Simulation summary

Formula  Symmetry  Case  Method  Remark  Result
α-aluminium oxide  R-3c  Pt interstitial, charge 0, atom: O with 2 Al at 1.74 to 1.84 Å and 1 Pt at 1.91 Å, 1.9 Å from the defect  HSE06 ΔSCF on r²SCAN geometries  such values missed their lab check  E_B(O 1s) − E_B(O 1s, perfect crystal) -0.74 eV
fluorinated monoclinic HfO2(-111), with 18.3 F per nm²  -  O atom (bonded to C, and to Hf of the surface) of intact adsorbed HCOOH, coverage 0.76 per nm²  PBEsol ΔSCF on r²SCAN+rVV10 geometries  not checked against measurements; the surface is metastable, as it has a lower form; a bond of the surface opens  O 1s core-level shift with respect to C-bound O in gaseous HCOOH 0.73 eV
α-cristobalite SiO2(101) surface with 4.9 single silanol groups per nm²  -  O atom (in C9H24HfN3O3; bonded to 2 O) of the adsorbed product of the step O-Hf(NEtMe)3* + O3 → O-Hf(NEtMe)2(NMeCHMe-OOOH)* (earlier: Hf(NEtMe)4 binds at O-H and loses NEtMe as HNEtMe), adsorption density 0.61 nm⁻²  PBEsol ΔSCF on r²SCAN+rVV10 geometries  not checked against measurements; the product may have lower forms; less sure, as electrons probably drifted into a level that the hole pulls down  core-level O 1s binding-energy shift (relative to O bonded to 2 O in gaseous O3) -7.37 eV
clean hexagonal La2O3(0001)  -  surface O atom (bonded to 6 La; 1.9 Å below the adsorbate-free surface's top heavy atom) beside the adsorbed product of the step Hf(NMe2)4 → Hf(NMe2)3* + NMe2*, adsorption density 0.83 nm⁻²  r²SCAN ΔSCF on r²SCAN+rVV10 geometries  its lab check passed, but had no case like this; the substrate's O line converged slowly; the product may have lower forms; a little less sure, as it converged slowly  O 1s core-level shift with respect to the substrate line -0.19 eV; screening component of the substrate-referenced oxygen 1s binding-energy shift -0.23 eV
a-InGaZnO4 cooled at a rate of 270 × 10¹² K/s  -  O atom (neighbours Ga at 1.85 Å (which has 4 O), Ga at 1.96 Å (4 O), Zn at 2.00 Å (4 O); 2.29 Å from the defect) at an O vacancy (charge +2; the missing O was bonded to 1 In, 1 Ga and 1 Zn; nearest metals In at 1.9 Å, Zn at 2.0 Å, Ga at 2.5 Å, Ga at 3.1 Å and Ga at 3.3 Å)  LAK ΔSCF on r²SCAN geometries  not checked against measurements; a learned potential made the glass; without the cell's charged background, about 0.2 eV higher per unit of positive charge  core-electron binding energy shift ΔCEBE of O 1s from the O mean in the defect-free film 0.89 eV
amorphous HfO2/amorphous Al2O3 heterostructure  -  O atom (bonded to 1 Al at 1.77 Å and 2 Hf at 2.05 to 2.57 Å; 1.6 Å from the defect's centre; 0.5 Å into the amorphous HfO2 from the interface) at an O vacancy (charge +2; 1.0 Å into the amorphous Al2O3 from the interface) in a stack  PBEsol ΔSCF on HSE06 geometries  atoms' shifts narrowly missed their lab check; one small model of the interface; includes a wider rearrangement of the stack  ΔBE(O 1s) vs. the interior mean of defect-free amorphous HfO2 0.49 eV; initial-state O 1s CLS vs. the mean line of the defect-free a-HfO2 interior 0.22 eV; final-state contribution to the O 1s core-level shift relative to the mean line inside defect-free amorphous HfO2 0.27 eV
amorphous In-Ga-Zn-O (In:Ga:Zn = 3:2:1)  -  O atom (of a hydroxyl; neighbours Ga at 1.90 Å (which has 4 O), In at 2.21 Å (6 O); H at 0.976 Å; 0.98 Å from the defect) at interstitial H (charge +1; as a hydroxyl; nearest metals Ga at 2.4 Å, Ga at 2.7 Å, In at 2.8 Å, Ga at 3.1 Å and Ga at 3.4 Å)  LAK ΔSCF on r²SCAN geometries  a learned potential made the glass; without the cell's charged background, about 0.2 eV higher per unit of positive charge  core-electron binding energy shift ΔCEBE of O 1s from the O mean in the defect-free film 1.84 eV
amorphous Ga2O3  -  O atom (neighbours Ga at 1.86 Å (which has 4 O), Ga at 1.89 Å (5 O), Ga at 1.94 Å (5 O)), undefected host, quenched structure no. 1  r²SCAN ΔSCF  not checked against measurements; a learned potential made the glass  core-electron binding energy shift ΔCEBE of O 1s from the O mean in the defect-free film 0.37 eV
amorphous In-Ga-Zn-O (In:Ga:Zn = 2:1:2)  -  O atom (neighbours Ga at 1.89 Å (which has 5 O), Zn at 1.94 Å (4 O), Zn at 1.94 Å (4 O); 3.45 Å from the defect) at interstitial H (charge -1; as H on metal; nearest metals Zn at 1.6 Å, In at 2.1 Å, Zn at 2.5 Å, Ga at 2.5 Å and Zn at 3.2 Å)  HSE06 ΔSCF on r²SCAN geometries  not checked against measurements; a learned potential made the glass; usually not the lowest form at this charge; includes a lasting rearrangement of the glass; without the cell's charged background, about 0.2 eV higher per unit of positive charge  core-electron binding energy shift ΔCEBE of O 1s from the O mean in the defect-free film -0.22 eV
uncovered (110) face of molybdenum  -  O atom (in CO; bonded to C, and to 2 Mo of the surface) of the adsorbed product of the step Ru(dmbd)(CO)3 → Ru(dmbd)(CO)2* + CO* (dmbd = 2,3-dimethylbutadiene), adsorption density 0.89 nm⁻²  RPBE ΔSCF on r²SCAN+rVV10 geometries  not checked against measurements; the product may have lower forms  O 1s core-level shift relative to O bonded to C in gas-phase Ru(dmbd)(CO)3, with the work function of the adsorbate-free surface added -2.93 eV
Si2N2O layer on the (001) surface of silicon  -  O atom (bonded to 2 Si at 1.63 to 1.65 Å with an angle of 110°; 3.6 Å into the amorphous Si2N2O from the interface) in a stack  PBEsol ΔSCF on HSE06 geometries  atoms' shifts narrowly missed their lab check; one small model of the interface  ΔBE(O 1s) vs. the amorphous Si2N2O interior mean -0.12 eV; initial-state contribution to the O 1s core-level shift relative to the mean line inside the amorphous Si2N2O -0.03 eV; core-hole screening contribution to the O 1s shift with respect to the average line in the interior of the amorphous Si2N2O -0.09 eV
uncovered (111) face of copper  -  O atom (bonded to S, and to 2 Cu of the surface) of intact adsorbed SO2, adsorption density 1.14 nm⁻²  RPBE ΔSCF on r²SCAN+rVV10 geometries  not checked against measurements  O 1s XPS chemical shift referenced to O bonded to S in the free SO2 molecule after addition of the adsorbate-free surface's work function -4.81 eV
indium zinc oxide (amorphous, 5 In per 1 Zn)  -  O atom (neighbours Zn at 2.00 Å (which has 4 O), In at 2.11 Å (5 O), In at 2.19 Å (5 O), In at 2.40 Å (6 O); 3.39 Å from the defect) at an O vacancy holding one H (charge +1; as H on metal; the missing O was bonded to 4 In and 1 Zn; nearest metals Zn at 1.9 Å, In at 2.4 Å, In at 2.6 Å, In at 2.8 Å and In at 2.8 Å)  HSE06 ΔSCF on r²SCAN geometries  not checked against measurements; a learned potential made the glass; without the cell's charged background, about 0.2 eV higher per unit of positive charge  core-electron binding energy shift ΔCEBE of O 1s from the O mean in the defect-free film 0.29 eV
amorphous In2O3  -  O atom (neighbours In at 2.01 Å (which has 5 O), In at 2.06 Å (5 O), In at 2.12 Å (6 O); 2.94 Å from the defect) at an O vacancy (charge +2; the missing O was bonded to 4 In; nearest metals In at 2.5 Å, In at 2.6 Å, In at 2.6 Å, In at 2.8 Å and In at 3.3 Å)  HSE06 ΔSCF on r²SCAN geometries  not checked against measurements; a learned potential made the glass; without the cell's charged background, about 0.2 eV higher per unit of positive charge  core-electron binding energy shift ΔCEBE of O 1s from the O mean in the defect-free film 0.12 eV
clean c-TaN(100) with a distorted structure  -  O atom (bonded to O, and to Ta of the surface; one of 2 alike) of intact adsorbed O2, adsorption density 0.65 nm⁻²  RPBE ΔSCF on r²SCAN+rVV10 geometries  not checked against measurements; the thin slab distorts; the surface is metastable, as it has a lower form; the slab is probably too thin, so it may be 0.4 eV off; at best metastable, as a reacted form is lower  XPS chemical shift of O 1s vs. O bonded to 2 H in H2O(g) (adsorbate-free surface work function added) -5.85 eV
(-111)-oriented monoclinic ZrO2 after surface hydroxylation (4.5 × 10¹⁴ OH/cm² in bridging sites)  -  O atom (bonded to H and C, and to Zr of the surface; donating an H bond to O) of intact adsorbed iPrOH, adsorption density 0.75 nm⁻²  r²SCAN ΔSCF on r²SCAN+rVV10 geometries  not checked against measurements; a bond of the surface opens  core-level O 1s binding-energy shift (relative to O bonded to H and C in gaseous iPrOH) -1.44 eV; initial-state part of the O 1s shift (relative to O bonded to H and C in gaseous iPrOH) 0.75 eV; final-state (screening) part of the O 1s shift (relative to O bonded to H and C in gaseous iPrOH) -2.19 eV
indium gallium oxide (amorphous, 1 In per 1 Ga)  -  O atom (neighbours Ga at 1.84 Å (which has 4 O), Ga at 1.85 Å (4 O), In at 2.10 Å (6 O)), undefected host, quenched structure no. 4  r²SCAN ΔSCF  not checked against measurements; a learned potential made the glass  core-electron binding energy shift ΔCEBE of O 1s from the O mean in the defect-free film 0.25 eV
amorphous In-Ga-Zn-O (In:Ga:Zn = 4:2:3)  -  O atom (neighbours Ga at 1.83 Å (which has 4 O), In at 2.19 Å (6 O), In at 2.24 Å (6 O), Zn at 2.33 Å (5 O)), undefected host, quenched structure no. 3  r²SCAN ΔSCF  not checked against measurements; a learned potential made the glass  core-electron binding energy shift ΔCEBE of O 1s from the O mean in the defect-free film 0.06 eV
amorphous Al2O3/amorphous InGa3Zn2O8 heterostructure  -  O atom (bonded to 1 W at 1.88 Å, 1 Ga at 1.94 Å and 1 Zn at 1.96 Å; bonded to the added W; 1.8 Å into the amorphous InGa3Zn2O8 from the interface) at W on Ga's site with added H (charge +4; 2.8 Å into the amorphous InGa3Zn2O8 from the interface) in a stack  HSE06 ΔSCF  atoms' shifts narrowly missed their lab check; one small model of the interface; includes a wider rearrangement of the stack; a lower structure may be missing  O 1s BE shift vs. the same atom without the defect 1.61 eV
amorphous In-Ga-Zn-O (In:Ga:Zn = 3:1:2)  -  O atom (neighbours In at 2.03 Å (which has 5 O), Ga at 2.08 Å (4 O), In at 2.14 Å (6 O), In at 2.19 Å (6 O); H at 2.29 Å; 2.29 Å from the defect) at interstitial H (charge -1; as H on metal; nearest metals Ga at 1.8 Å, In at 1.8 Å, Zn at 2.9 Å, In at 3.0 Å and In at 3.3 Å)  LAK ΔSCF on r²SCAN geometries  not checked against measurements; a learned potential made the glass; usually not the lowest form at this charge; without the cell's charged background, about 0.2 eV higher per unit of positive charge  core-electron binding energy shift ΔCEBE of O 1s from the O mean in the defect-free film 0.01 eV
bare NiAl(110)  -  O atom (bonded to C, and to Al of the surface) of intact adsorbed CF3COOH, coverage 1.08 per nm²  r²SCAN ΔSCF on r²SCAN+rVV10 geometries  not checked against measurements  O 1s XPS chemical shift referenced to O bonded to C in the free CF3COOH molecule after addition of the adsorbate-free surface's work function -3.84 eV; initial-state term of ΔE_B(O 1s) relative to O attached to C in CF3COOH gas, after adding the work function Φ of the adsorbate-free surface -0.45 eV; final-state component ΔE_final of the O 1s shift from O bonded to C in CF3COOH gas, after addition of the work function of the surface without adsorbate -3.39 eV
amorphous Ga-Zn oxide (Ga:Zn = 1:5)  -  O atom (neighbours Ga at 1.91 Å (which has 4 O), Zn at 1.92 Å (4 O), Zn at 1.97 Å (3 O), Zn at 2.06 Å (3 O); 2.77 Å from the defect) at an O vacancy (charge 0; the missing O was bonded to 4 Zn; nearest metals Zn at 1.6 Å, Zn at 1.7 Å, Zn at 1.7 Å, Zn at 1.9 Å and Zn at 3.7 Å)  LAK ΔSCF on r²SCAN geometries  not checked against measurements; a learned potential made the glass  core-electron binding energy shift ΔCEBE of O 1s from the O mean in the defect-free film 0.32 eV
amorphous ZrO2 on amorphous SiO2  -  O atom (bonded to 4 Zr at 2.14 to 2.34 Å; 2.2 Å into the amorphous ZrO2 from the interface) in a stack  PBEsol ΔSCF on HSE06 geometries  atoms' shifts narrowly missed their lab check; one small model of the interface  ΔBE(O 1s) vs. the amorphous ZrO2 interior mean -0.04 eV; initial-state contribution to the O 1s core-level shift relative to the mean line inside the amorphous ZrO2 -0.02 eV; core-hole screening contribution to the O 1s shift with respect to the average line in the interior of the amorphous ZrO2 -0.02 eV
amorphous In-Ga-Zn oxide (In:Ga:Zn = 1:3:2)  -  O atom (neighbours Ga at 1.86 Å (which has 4 O), Ga at 1.92 Å (4 O), Ga at 1.95 Å (3 O); 2.98 Å from the defect) at an O vacancy (charge 0; the missing O was bonded to 2 Ga and 1 Zn; nearest metals Ga at 1.6 Å, Ga at 1.7 Å, Zn at 1.8 Å, Ga at 3.7 Å and Zn at 3.9 Å)  HSE06 ΔSCF on r²SCAN geometries  not checked against measurements; a learned potential made the glass  core-electron binding energy shift ΔCEBE of O 1s from the O mean in the defect-free film 0.29 eV